DFT results

Crystal; Symmetry; Case; Method; Remark; A_iso(⁷⁵As) [MHz]; Axial hyperfine interaction parameter b for ⁷⁵As (where A∥ = a + 2b) [MHz]
zinc-blende GaAs; F-43m; Be on Ga's site next to a vacancy of As, charge -1, spin 1/2, about Cs symmetry, nucleus: As with 4 Ga at 2.44 to 2.49 Å, 2.49 Å from the atom with the most spin, mean of 2 alike; DD-PBE0 on HSE06 geometries; "this charge is never the stable one; the isotropic part lacks core polarization"; 117; 16.2